{"compound": "P2 Ta1 Ti2", "space_group": "P4/mbm, tetragonal", "method": "r2SCAN", "orbital-resolved DOS at E_F for Ti 3d (eV⁻¹ per Ti atom)": 0.73, "orbital-resolved DOS at E_F for Ta 5d (eV⁻¹ per Ta atom)": 0.87, "orbital-resolved DOS at E_F for P 3p (eV⁻¹ per P atom)": 0.12}
{"compound": "Ce1 Mn2 O5 Ra1", "space_group": "P4/mmm, tetragonal", "method": "r2SCAN+U", "calculated bandgap energy [eV]": 0.00}
{"compound": "Au5 La4 Sr1", "space_group": "P4/mmm, tetragonal", "method": "r2SCAN", "real relative permittivity (n² − k²) at 633 nm": -6.9, "imaginary part of the dielectric function at 633 nm": 16}
{"compound": "La4 P1 S2 Sn1", "space_group": "P2/m, monoclinic", "method": "r2SCAN+rVV10", "lightness (L*)": 61, "a* value": 3, "b* value": -3, "CIELAB chroma C*": 4}